Calculated properties

r2SCAN on r2SCAN+rVV10 geometries gives a Br atom (bonded to In of the surface; accepting an H bond from O) of reacted HBr (split into Br (on In) and H (on O)) on hydroxylated bixbyite In₂O₃(111) surface with 3.4 bridging OH groups per nm² (surface coverage 0.56 nm⁻²) (remark: other products may be lower) an atoms-in-molecules (AIM) charge on Br in the ground state of -0.65 e, a net Bader charge of the core-ionized bromine atom, core-hole charge included of 0.07 e and an extra electrons in the adsorbate's Bader volumes with the core hole relative to the ground state (overestimate of charge transfer) of 0.28.